Q: What does dielectric-dependent r2SCAN hybrid on r2SCAN geometries give for N_i at a pure-edge threading dislocation with b = 1/3⟨11-20⟩ in carborundum [P6<sub>3</sub>mc] (polytype 4H, 1/3⟨11-20⟩(1-100) slip system, ξ = [0001], minimum-energy core among those found, linear defect density of 1 per 10.1 Å) (remark: the same calculation in r2SCAN missed its lab check in Si; the clean core has a lower form, which was corrected for; may not be converged with the cell's size; a better reconstructed core would probably bind less)?
A: The defect–dislocation binding energy for q = 0, positive for attraction is 7.27 eV.